Simulation summary

| compound | symmetry | system | functional | remark | result |
|---|---|---|---|---|---|
| Mo2S7Sn2Te | Cm, No. 8 | Ta substitutional on Mo (TaMo), substitution level 1/6 | GGA-PBEsol | - | density of states within about 0.4 eV of the Fermi level 0.390 states/eV per atom |
| SrMg2Pd intermetallic | Cmcm, No. 63 | Ca substitutional on Sr (CaSr), substitution level 1/8 | GGA-PBEsol | - | density of states within about 0.4 eV of the Fermi level 0.544 states/eV per atom |
| MnPt8 intermetallic | I4/mmm, No. 139 | - | r²SCAN | - | density of states within about 0.4 eV of the Fermi level 1.015 states/eV per atom; spin polarisation near the Fermi level 14.49 %; largest spin moment on one atom 4.122 μB |
| Ir3Ni5Si8 (iridium nickel silicide) | Cm, No. 8 | Pt substitutional on Ir (PtIr) (6-fold site), substitution level 1/6 | r²SCAN-L | - | density of states within about 0.4 eV of the Fermi level 0.249 states/eV per atom |
| In7As5Sb2 | Immm | - | DFT-LDA | - | density of states within about 0.4 eV of the Fermi level 0.535 states/eV per atom |
| As3CS3Sc8 | R-3m, No. 166 | Si substitutional on As (SiAs), substitution level 1/6 | r²SCAN+D3(BJ)-ATM | - | density of states within about 0.4 eV of the Fermi level 0.499 states/eV per atom |
| Ag3As2O8 | P-1 | neutral Ag vacancy (4-fold site), 26-atom cell | HSE | - | density of states within about 0.4 eV of the Fermi level 0.177 states/eV per atom |
| CoNi2Cu5 | Pm | neutral Ni-on-Co antisite, 32-atom cell | HSE | - | density of states within about 0.4 eV of the Fermi level 0.250 states/eV per atom; spin polarisation near the Fermi level -14.78 %; net spin moment of the cell 13.32 μB; largest spin moment on one atom 2.215 μB |
| Nb3In | Pm-3n | Zn substituting for Nb, 1 in 24 | HSE | - | density of states within about 0.4 eV of the Fermi level 0.826 states/eV per atom |
| C2NZr6 | P-31m, No. 162 | Hf substitutional on Zr (HfZr), substitution level 1/18 | r²SCAN+SOC | doubtful: the cells may differ in a second way, such as a distortion that only some of them made, so their differences needn't come from the stated change | density of states within about 0.4 eV of the Fermi level 0.712 states/eV per atom |
| Sc3Au2Al2Zn2 intermetallic | Cm, No. 8 | - | GGA-PBEsol | - | density of states within about 0.4 eV of the Fermi level 0.618 states/eV per atom |
| Mn2CrCo6Ge3 (manganese chromium cobalt germanide) | C2/m, No. 12 | - | r²SCAN | - | density of states within about 0.4 eV of the Fermi level 0.463 states/eV per atom; spin polarisation near the Fermi level 61.94 %; largest spin moment on one atom 3.129 μB |
| Sc2ZrS3 (scandium zirconium sulfide) | P63/mmc, No. 194 | neutral S self-interstitial (S_{i}), simulation box of 36 atoms | OFR2 | - | density of states within about 0.4 eV of the Fermi level 0.495 states/eV per atom |
| Pt3Au2 intermetallic | P-3m1, No. 164 | neutral Pt monovacancy (VPt) (next to 6 Au and 6 Pt), simulation box of 35 atoms | GGA-PBEsol | - | density of states within about 0.4 eV of the Fermi level 0.985 states/eV per atom |
| Ta2WMo2 | Fmm2 | - | HSE | - | density of states within about 0.4 eV of the Fermi level 0.521 states/eV per atom |
| cubic O3Re | - | - | HISS | - | density of states within about 0.4 eV of the Fermi level 0.192 states/eV per atom |
| HfTi2N4 | Cmcm | neutral Ti vacancy, 42-atom cell | HSEsol | - | density of states within about 0.4 eV of the Fermi level 0.167 states/eV per atom |
| BaYMn4P4 (barium yttrium manganese phosphide) | P4/mmm, No. 123 | - | GGA-PBEsol | - | density of states within about 0.4 eV of the Fermi level 0.711 states/eV per atom; spin polarisation near the Fermi level -26.67 %; largest spin moment on one atom 1.378 μB |
| Ti3TaCoAl5 intermetallic | P4mm, No. 99 | - | r²SCAN | - | density of states within about 0.4 eV of the Fermi level 0.654 states/eV per atom |
| Zr2PdGe2 | C2/m | Sn substituting for Ge (next to 1 Ge, 3 Pd and 5 Zr), 1 in 12 | r²SCAN | - | density of states within about 0.4 eV of the Fermi level 0.478 states/eV per atom |
| Ca2BiO4 (calcium bismuth oxide) | Fd-3m, No. 227 | neutral Bi monovacancy (VBi), simulation box of 56 atoms | mBEEF | - | density of states within about 0.4 eV of the Fermi level 0.238 states/eV per atom |
| Ge5Si2Sn5 | Pm, No. 6 | Bi substitutional on Ge (BiGe) (next to 1 Ge and 3 Sn), substitution level 1/10 | MS-B86bl | - | density of states within about 0.4 eV of the Fermi level 0.164 states/eV per atom |
| Ti2PtPdIn2 intermetallic | P-6m2, No. 187 | Zn substitutional on In (ZnIn) (next to 3 Pd, 2 Pt and 6 Ti), substitution level 1/12 | r²SCAN | - | density of states within about 0.4 eV of the Fermi level 0.665 states/eV per atom |
| Ni3N (nickel nitride) | P6322, No. 182 | O substitutional on N (ON), substitution level 1/6 | SOGGA | - | density of states within about 0.4 eV of the Fermi level 0.723 states/eV per atom |